Simulation summary

| compound | space group | system | method | remark | result |
|---|---|---|---|---|---|
| heavily silicon-doped AlAs (F-43m, 1.4×10²¹ dopant atoms/cm³ on 6.25% of the arsenic sites) | - | periodically repeated neutral dopants, lattice constants fixed at the undoped r2SCAN values, no SOC | r2SCAN | not checked against measurements | spectral weight of the unfolded band at the Fermi surface 65 %; Si band character at E_F 15 %; band weight on replaced host atom (undoped, at FS) 5.1 % |
| A-type lanthanum(III) oxide | - | Sr–F complex (Sr_La–F_O), charge +1, spin 1/2, on the O site with 6 La at a mean 2.73 Å, about C1 symmetry, nucleus: F with 5 La at 2.79 to 2.83 Å, 1 Sr at 2.82 Å and 6 O at 3.05 to 3.18 Å, part of the defect, 3.98 Å from the atom with the most spin | HSE06 | a lower, rearranged state exists; in a test radical the isotropic part was over 25% off the all-electron value | principal fluorine-19 hyperfine coupling closest to zero 1.13 MHz; ¹⁹F hyperfine A-tensor eigenvalue with the second-largest absolute value -1.18 MHz; ¹⁹F hyperfine A-tensor eigenvalue with the largest absolute value -1.67 MHz; core spin-polarization component of the ¹⁹F isotropic HFCC 0.06 MHz |
| a shorted capacitor of wurtzite Ga0.67Sc0.33N (0001) between Zr-ended ZrN(111) electrodes | - | 8 cation planes thick, ordered alloy with zigzag chains of the rarer cation, rock-salt ZrN strained to fit the film, single domain | PBEsol on r²SCAN+rVV10 geometries | the same calculation in r2SCAN+rVV10 missed its lab check; an interface reacted; carriers spilled into the film in r2SCAN+rVV10, so barriers and fields reflect a pinned band edge, not the interface; includes any change in the interface's bonding | electron barrier with polarization pointing away from the electrode minus that with it pointing toward the electrode -1.18 eV |
| second transition state in the aqueous cleavage of the Si-O bond of Si(OH)2-O in the ring Si(OH)2O(SiH2O)4 (a cluster model of SiO2) by F⁻ with NH4⁺ | - | 3 further explicit waters, etchant at 1 mol/L, its parts already together, associative path; at this point: Si-O breaks | ωB97M-V/SMD//B3LYP-D4 | - | Si(central)–O(leaving) Wiberg index 0.21; partial charge on the central Si from IAO population analysis 1.94 e; IAO-derived partial atomic charge on the O being displaced -1.03 e |
| gaseous BMe2Et | - | name: ethyldimethylborane | binary-encounter-Bethe (BEB) theory on G0W0 levels//ωB97X-D3(BJ) | not checked against measurements | total electron impact ionisation cross-section at 12 eV 0.231 Å²; total electron impact ionisation cross-section at 15 eV 1.55 Å²; total electron impact ionisation cross-section at 20 eV 5.10 Å²; total electron impact ionisation cross-section at 30 eV 10.1 Å²; total electron impact ionisation cross-section at 50 eV 14.0 Å²; total electron impact ionisation cross-section at 70 eV 14.7 Å² |
| molybdenum monophosphide (MoP) | P-6m2, no. 187 | suspended (10-10)-oriented film, 1.12 nm in thickness,, 8 atomic planes, different top and bottom terminations (top: P), ordered array of 9.7 O adatoms per nm² on the upper surface | PBEsol on rescaled r²SCAN geometries | this method missed its lab check on elements' work functions | (Φ_top + Φ_bottom)/2 5.55 eV |
| 2H-aluminium nitride | - | Ge–Ca complex (Ge_Al–Ca_Al), charge +1, spin 1/2, about C1 symmetry, nucleus: Al with 4 N at 1.86 to 1.90 Å, 1.9 Å from the atom with the most spin, the lower in isotropic coupling's size of 2 such | HSE06 | the isotropic part lacks core polarization | isotropic hyperfine parameter a for ²⁷Al -27.4 MHz; ²⁷Al dipolar hyperfine coupling b (A_∥ = a_iso + 2b) 0.81 MHz |
| Al2O3(0001) (α phase, hydroxylated, terminal OH: 5.1 nm⁻², bridging OH: 5.1 nm⁻²) | - | C atom (bonded to H and 2 C; one of 5 alike) of intact adsorbed aniline, adsorbed at a surface density of 0.73 × 10¹⁴ per cm² | r²SCAN ΔSCF on r²SCAN+rVV10 geometries | at best metastable, as a reacted form is lower; a bond of the surface opens | C 1s binding energy (referenced to the vacuum level of the adsorbate-free surface, calibrated to one measured line) 291.24 eV |